Simulation summary

Crystal & Space group & System & Functional & Remark & Result \\
\hline
tetragonal Ge2 Mg3 & No. 96 & - & DFT (LDA) & doubtful: it includes the strain energy of another functional's geometry & enthalpy of formation -0.17 eV/atom \\
cubic S1 Tm1 & No. 225 & - & PBEsol+SOC & - & magnetic moment per atom 0.50 Bohr magnetons per atom \\
Mn3Co7 & P4/mmm & (101) surface, 7.2 Å film & hybrid DFT (HSE06) & not the ground state; doubtful: it includes the strain energy of another functional's geometry & surface energy 2.01 J/m2 \\
monoclinic La8 P4 S3 & No. 12 & neutral La-site vacancy (V_La) (next to 3 P and 3 S), 30-atom cell, from the pure elements & hybrid DFT (HSE06) & doubtful: it includes the strain energy of another functional's geometry & E_f 4.34 eV \\
monoclinic S8 Sn2 Ta1 Ti1 & No. 10 & - & r2SCAN+rVV10 & doubtful & D(E) averaged from about 0.4 eV below to about 0.4 eV above EF 0.252 states/eV per atom \\
Zr2TaGe6 & C222 & (001) surface, 20.8 Å film & HISS & - & vacuum work function 3.71 eV \\
Ca4ZnAl & P4/mmm & neutral Al-on-Zn antisite, 24-atom cell & r2SCAN+D3(BJ) & - & D(E) averaged from about 0.4 eV below to about 0.4 eV above EF 0.647 states/eV per atom \\
orthorhombic Al6 Cu5 Ni1 & No. 65 & - & DFT (r2SCAN) & - & D(E) averaged from about 0.4 eV below to about 0.4 eV above EF 0.202 states/eV per atom \\
tetragonal Ba2 Cu3 O2 Se2 (1 0 0) & No. 139 & 8.0 Å film & DFT-PBEsol & doubtful & vacuum work function 4.31 eV \\
triclinic Br1 Cl5 K1 Na2 Y1 & No. 1 & - & hybrid DFT (HSE06) & - & average volume per atom 29.7 A^3/atom \\
monoclinic As1 Ga1 In2 P2 (0 1 0) & No. 8 & 4.1 Å film & SCAN+rVV10 & - & VBM depth below vacuum 5.53 eV \\
tetragonal Ga2 S1 Si1 (1 1 0) & No. 122 & 5.9 Å film & PBEsol+D3(BJ) & doubtful: it includes the strain energy of another functional's geometry & surface energy 0.98 J/m2 \\
tetragonal Au1 Ta1 & No. 123 & - & hybrid DFT (HSE06) & - & D(E) averaged from about 0.2 eV below to about 0.2 eV above EF 0.516 states/eV per atom; avg. Fermi velocity vF 7.715 10⁵ m/s \\
Mg6Pt2Ag & P-3m1 & - & SevenNet-0 (machine-learned potential) & - & average volume per atom 17.9 A^3/atom \\
cryolite (Na3AlF6) & - & neutral F-site vacancy (V_F) (site 3 of 3), 40-atom cell & DFT (r2SCAN) & - & avg. 1NN radial relaxation around the defect (+ outward, − inward) 0.003 Å; largest displacement magnitude among host-lattice atoms 0.041 Å \\
rhombohedral Al3 Fe8 & No. 166 & - & DFT (r2SCAN) & - & D(E) averaged from about 0.4 eV below to about 0.4 eV above EF 0.613 states/eV per atom; spin polarisation in the vicinity of the Fermi level -40.47 %; largest local spin magnetic moment μ_spin 2.522 Bohr magnetons \\
Ag2TeS & Cmc21 & (100) surface, 6.7 Å film & hybrid DFT (HSE06) & doubtful: it includes the strain energy of another functional's geometry & surface energy 0.17 J/m2 \\
FeB-type ZrGe (0 0 1) & - & 5.4 Å film & hybrid DFT (HSE06) & - & vacuum work function 4.03 eV \\
rhombohedral BaCeO3 & R-3c & (11-20) surface, 12.5 Å film & DFT (r2SCAN) & - & surface energy 0.87 J/m2 \\
rock-salt TiN & No. 225 & Ga-for-Ti substitution (Ga_Ti), 1 in 16 & LAK & doubtful: it includes the strain energy of another functional's geometry & ΔE_sub 3.99 eV \\
BaPdAg2In4 & R-3m & - & hybrid DFT (HSE06) & - & D(E) averaged from about 0.4 eV below to about 0.4 eV above EF 0.353 states/eV per atom \\
Co1 Pd1 Ti1 Zr1 & - & (110) surface slab, about 8 Å thick (on the ordered crystal's own axes) & DFT (LDA) & - & D(E) averaged from about 0.2 eV below to about 0.2 eV above EF 0.911 states/eV per atom \\
tetragonal Nb1 Ti1 & No. 139 & neutral Nb-site vacancy (V_Nb) (site 2 of 2), 32-atom cell, Ti-rich & hybrid DFT (HSE06) & doubtful: it includes the strain energy of another functional's geometry & E_f 2.14 eV \\
Mg1 Sc1 Zr2 & - & (110) surface slab, about 9 Å thick, with Zn for the outermost Mg & DFT (r2SCAN) & - & vacuum work function 3.30 eV \\